Nd(HSeO₃)(SeO₃)·2H₂O (P2₁2₁2₁, no. 19) by r2SCAN+rVV10 -> occupation n_5d per Nd atom 1.1, Nd 5d-band center vs. VBM (occupied states) -3.03 eV, occupation n_1s per H atom 0.4, H 1s-band center vs. VBM (occupied states) -6.38 eV, occupation n_4p per Se atom 2.1, Se 4p-band center vs. VBM (occupied states) -4.46 eV
B₂GaNi₈ (C2/m, no. 12) by r²SCAN -> occupation n_2p per B atom 2.8, centre of gravity of the occupied B 2p states with respect to the Fermi energy -4.66 eV
Sc4Ta2C3S3 (C2/c) by r²SCAN -> occupation n_3p per S atom 4.7, centre of gravity of the occupied S 3p states with respect to the Fermi energy -4.74 eV
CoSb₃Sm (Pbcm, no. 57) by r²SCAN -> occupation n_5p per Sb atom 3.4, centre of gravity of the occupied Sb 5p states with respect to the Fermi energy -3.25 eV
ordered Sr₀.₈Ca₀.₂Se (I4/mmm, no. 139) by r2SCAN+rVV10 -> occupation n_4p per Se atom 5.5, Se 4p-band center vs. VBM (occupied states) -1.25 eV
CoKO₉P₃ (P-6c2, no. 188) by r2SCAN+U -> occupation n_3p per K atom 6.0, K 3p-band center vs. VBM (occupied states) -11.64 eV, occupation n_3d per Co atom 7.1, Co 3d-band center vs. VBM (occupied states) -2.12 eV, occupation n_3p per P atom 1.1, P 3p-band center vs. VBM (occupied states) -6.82 eV
SrLaSn (P63/mmc) by r²SCAN -> occupation n_5d per La atom 2.5, centre of gravity of the occupied La 5d states with respect to the Fermi energy -1.75 eV, occupation n_4f per La atom 0.1, centre of gravity of the occupied La 4f states with respect to the Fermi energy -1.34 eV, occupation n_5s per Sn atom 1.5, centre of gravity of the occupied Sn 5s states with respect to the Fermi energy -7.31 eV
PdRh₃Y₄ (P4/mmm, no. 123) by r²SCAN -> occupation n_4d per Y atom 2.0, centre of gravity of the occupied Y 4d states with respect to the Fermi energy -2.56 eV, occupation n_4d per Rh atom 8.4, centre of gravity of the occupied Rh 4d states with respect to the Fermi energy -2.46 eV, occupation n_4d per Pd atom 9.3, centre of gravity of the occupied Pd 4d states with respect to the Fermi energy -3.60 eV